DFT results

[DFT-r2SCAN] KNaB2Te2O10 [Pna21], (100) surface (remark: may be polar): surface energy σ = 0.96 J/m2
[DFT-r2SCAN] Mg2Zn [Ibam], (121) surface: surface energy σ = 0.80 J/m2
[r²SCAN+rVV10] GdCuHg6Zn8Se8S8 [Cm], (010) surface: surface energy σ = 0.53 J/m2
[DFT-r2SCAN] Cu6Mg3Zn4Al4Se16 [P1], (010) surface: surface energy σ = 0.46 J/m2
[r²SCAN+rVV10] La3InTe2 [Cmcm], (111) surface: surface energy σ = 0.72 J/m2
[DFT-r2SCAN] Hf4Ir2Pd2Sn2SbAs [R3m], (0001) surface: surface energy σ = 1.78 J/m2
[DFT-r2SCAN] LaFe4P2 [P42/mnm], (100) surface: surface energy σ = 1.46 J/m2
[DFT-r2SCAN] Ta8Ir8Cu3Ga3Sn5 [R3m], (10-17) surface (remark: may be polar): surface energy σ = 2.11 J/m2
[DFT-r2SCAN] KBa3CaB3N6 [R-3m], (10-10) surface: surface energy σ = 1.89 J/m2
[DFT-r2SCAN] ZrNbC2 [I41/amd], (001) surface: surface energy σ = 1.57 J/m2
[r²SCAN+rVV10] Ba5Bi2O2 [Pnma], (010) surface: surface energy σ = 0.48 J/m2
[r²SCAN+rVV10] Y2MgPo4 [Pnma], (110) surface: surface energy σ = 0.57 J/m2